DFT-r2SCAN run on AgNO3 in R3c finished: low-frequency dielectric constant = 7.5 [experimental value: AgNO3 (Pbca): static permittivity = 9 (at 3 MHz)]